{"formula": "rhombohedral YAg3Te3", "sg": "R3m, no. 160", "xc": "G0W0@r²SCAN (with r²SCAN's spin-orbit coupling added)", "computed spin-orbit-corrected G0W0 minimum direct gap [eV]": 0.83, "computed G₀W₀+SOC gap difference E_g(direct) − E_g(fundamental) [eV]": 0.05}
{"formula": "hexagonal YNb3O6", "sg": "P6322, no. 182", "xc": "G0W0@r²SCAN (with r²SCAN's spin-orbit coupling added)", "computed spin-orbit-corrected G0W0 minimum direct gap [eV]": 2.19, "computed G₀W₀+SOC gap difference E_g(direct) − E_g(fundamental) [eV]": 0.02}
{"formula": "ThZr3O8", "sg": "P-42m", "xc": "G0W0@r²SCAN (with r²SCAN's spin-orbit coupling added)", "computed spin-orbit-corrected G0W0 minimum direct gap [eV]": 5.52, "computed G₀W₀+SOC gap difference E_g(direct) − E_g(fundamental) [eV]": 0.08}
{"formula": "triclinic SiB8O8F12", "sg": "P1, no. 1", "xc": "G0W0@r²SCAN", "computed spin-orbit-corrected G0W0 minimum direct gap [eV]": 13.26, "computed G₀W₀+SOC gap difference E_g(direct) − E_g(fundamental) [eV]": 0.00}
{"formula": "trigonal AgScS2", "sg": "P-3m1, no. 164", "xc": "G0W0@r²SCAN (with r²SCAN's spin-orbit coupling added)", "computed spin-orbit-corrected G0W0 minimum direct gap [eV]": 2.37, "computed G₀W₀+SOC gap difference E_g(direct) − E_g(fundamental) [eV]": 0.32}
{"formula": "rhombohedral MgBe5N4", "sg": "R3m, no. 160", "xc": "G0W0@r²SCAN", "computed spin-orbit-corrected G0W0 minimum direct gap [eV]": 5.74, "computed G₀W₀+SOC gap difference E_g(direct) − E_g(fundamental) [eV]": 1.36}
{"formula": "Cs2SnBrCl5", "sg": "I4mm", "xc": "G0W0@r²SCAN (with r²SCAN's spin-orbit coupling added)", "computed spin-orbit-corrected G0W0 minimum direct gap [eV]": 4.97, "computed G₀W₀+SOC gap difference E_g(direct) − E_g(fundamental) [eV]": 0.00}
{"formula": "trigonal K4BC7SCl", "sg": "P3m1, no. 156", "xc": "G0W0@r²SCAN", "computed spin-orbit-corrected G0W0 minimum direct gap [eV]": 1.06, "computed G₀W₀+SOC gap difference E_g(direct) − E_g(fundamental) [eV]": 0.58}
{"formula": "Na4HgP2", "sg": "R-3m", "xc": "G0W0@r²SCAN (with r²SCAN's spin-orbit coupling added)", "computed spin-orbit-corrected G0W0 minimum direct gap [eV]": 2.46, "computed G₀W₀+SOC gap difference E_g(direct) − E_g(fundamental) [eV]": 0.43}
{"formula": "monoclinic Li5SbO5", "sg": "C2/m, no. 12", "xc": "G0W0@r²SCAN (with r²SCAN's spin-orbit coupling added)", "computed spin-orbit-corrected G0W0 minimum direct gap [eV]": 6.09, "computed G₀W₀+SOC gap difference E_g(direct) − E_g(fundamental) [eV]": 0.37}
{"formula": "monoclinic K3Bi2V3O12", "sg": "C2/c, no. 15", "xc": "G0W0@r²SCAN (with r²SCAN's spin-orbit coupling added)", "computed spin-orbit-corrected G0W0 minimum direct gap [eV]": 4.67, "computed G₀W₀+SOC gap difference E_g(direct) − E_g(fundamental) [eV]": 0.01}
{"formula": "PON", "sg": "R32", "xc": "G0W0@r²SCAN", "computed spin-orbit-corrected G0W0 minimum direct gap [eV]": 8.60, "computed G₀W₀+SOC gap difference E_g(direct) − E_g(fundamental) [eV]": 0.16}
{"formula": "M'-YTaO4", "sg": "P2/c", "xc": "G0W0@r²SCAN (with r²SCAN's spin-orbit coupling added)", "computed spin-orbit-corrected G0W0 minimum direct gap [eV]": 6.71, "computed G₀W₀+SOC gap difference E_g(direct) − E_g(fundamental) [eV]": 0.44}
{"formula": "tetragonal BaRe2O8", "sg": "I-4, no. 82", "xc": "G0W0@r²SCAN (with r²SCAN's spin-orbit coupling added)", "computed spin-orbit-corrected G0W0 minimum direct gap [eV]": 7.01, "computed G₀W₀+SOC gap difference E_g(direct) − E_g(fundamental) [eV]": 0.03}
{"formula": "orthorhombic ZnBeTe2", "sg": "Pna21, no. 33", "xc": "G0W0@r²SCAN (with r²SCAN's spin-orbit coupling added)", "computed spin-orbit-corrected G0W0 minimum direct gap [eV]": 2.92, "computed G₀W₀+SOC gap difference E_g(direct) − E_g(fundamental) [eV]": 0.00}
{"formula": "trigonal ZnGaON", "sg": "P3m1, no. 156", "xc": "G0W0@r²SCAN (with r²SCAN's spin-orbit coupling added)", "computed spin-orbit-corrected G0W0 minimum direct gap [eV]": 3.08, "computed G₀W₀+SOC gap difference E_g(direct) − E_g(fundamental) [eV]": 0.00}